formula  case  functional  Bader charge of the reacting Ti atom at the transition state [e]  Bader charge of the reacting N atom at the transition state [e]  Bader charge of the reacting C atom at the transition state [e]  Bader charge of the reacting H atom at the transition state [e]
clean TiN (100) facet  reaction RuCp2 → C10H9Ru* + H* (by C-H scission, with the H going to the surface's N; RuCp2 = bis(cyclopentadienyl)ruthenium) at a full inhibitor layer of acetylacetone (enol) (bound by Hacac → C5H7O2* + ½ H2; 3.4 per nm²), less one molecule per cell,, in-plane cell area 1.78 nm²  r2SCAN+rVV10  1.91  -1.70  -0.43  0.37